DFT results

PtLa3Te2(100) (space group I4/mmm, No. 139), d_slab = 4.5 Å by r2SCAN -> work function 2.65 eV
A15 AlV3, Ge_Al defect, Ge doping level: 25% by MS-PBEl -> density of states within about 0.4 eV of the Fermi level 1.265 states/eV per atom, spin polarisation near the Fermi level -13.42 %, net spin moment of the cell 5.516 μB, largest spin moment on one atom 0.376 μB
HgCdSn2Se4 (space group Pm, No. 6) by HSE06+D3 (remark: doubtful: two programs disagree under rev-vdW-DF2) -> volume 30.8 Å³ per atom
HfPd8Al2 (space group Immm), neutral Al vacancy, 33-atom cell by HSE06 -> density of states within about 0.4 eV of the Fermi level 0.256 states/eV per atom
PtMnS4 (space group P2/m, No. 10) by rev-vdW-DF2 (remark: doubtful: it relaxed to a cell whose proportions differ from the given one's by over 8%) -> volume 17.8 Å³ per atom
Au8Cr(100) (space group I4/mmm, No. 139), d_slab = 8.6 Å by r2SCAN -> computed band gap 0.00 eV
In2FeS4 (space group I-42m, No. 121) by TASK -> largest spin moment on one atom 3.486 μB
Sr2AlNbO6 (space group Fm-3m), Na substituting for Sr, 12.5% Na by r2SCAN -> lattice constant a 7.774 Å, mean distance from the doped site to its 12 nearest neighbours 2.772 Å, change in volume per atom -0.520 %
Bi3Sc2SbTe9 (space group P1, No. 1), neutral V_Bi defect (site 1 of 3), 30-atom simulation cell, with respect to the elemental phases by LDA (remark: doubtful: it includes the strain energy of another functional's geometry) -> formation energy 2.30 eV
CuK2Sb (space group Cmcm, No. 63), S_Sb defect, on 1 of 8 sublattice sites by HSE06 -> computed widest gap near the Fermi level 1.495 eV, computed gap between filled and empty levels 0.000 eV
CoRh2(10-10) (space group P-3m1, No. 164), d_slab = 9.1 Å by PBEsol -> work function 4.90 eV
V3Ti3C5N (space group P4/mmm, No. 123), neutral Vac_C defect (site 1 of 3), 48-atom simulation cell, with respect to the elemental phases by PBEsol -> formation energy 0.46 eV